Simulation summary

According to r2SCAN, the (110) surface of tetragonal LaC2 (I4/mmm) (11.0 Å film) (remark: doubtful: it includes the strain energy of another functional's geometry) has a surface energy of 0.6 J m⁻². At the PBEsol level, the (111) surface of Cs2ZrI6 (Fm-3m) (6.7 Å film) shows a surface energy of 0.1 J m⁻². According to SevenNet-0 (machine-learned potential), Heusler Co2MnGa (110) (Fm-3m, No. 225) (6.0 Å slab) has a surface energy of 1.8 J m⁻². At the PET-MAD-S 1.6 (machine-learned potential) level, Be2 Cd1 Se1 Te3 Zn1 (010) (Cm, No. 8) (6.2 Å slab) shows a surface energy of 0.4 J m⁻².